Calculated properties

DFT-r2SCAN gives cubic Tl$_{12}$Sb (space group Im$\bar{3}$, No. 204) a ρ$_{calc}$ of 10.61 g/cm3, a formation energy ΔE$_{cp}$ relative to the most competing phases of 30 meV/atom, an energy of cohesion of 2.10 eV/atom and an electronic DOS g(E$_F$) of 0.51 per eV per atom.